The reaction SiH3CH3(g) → SiH2CH3* + H* (dissociative adsorption) at neighbouring atoms of two dimers in one row (bare Si and bare Si) on otherwise H-covered Si(001)-2×1 (2.36 nm² cell) was studied in r2SCAN+rVV10, where its Si-Si distance at the transition state (a bond that the reaction forms) equals 3.30 Å, its H-Si distance at the transition state (a bond that the reaction forms) equals 1.77 Å, its Si-H distance at the transition state (a bond that the reaction breaks) equals 1.63 Å and its lower bound on the transition state's imaginary frequency equals 52 cm-1.